compound & space group & case & functional & vacuum work function [eV] \\
\hline
(001)-oriented ZrMoGe surface & Pnma & 16.6 Å thin film & r2SCAN & 4.16 \\
(101)-oriented Y5CuGa4 surface & P4/mmm & 13.7 Å thin film & PBEsol & 3.62 \\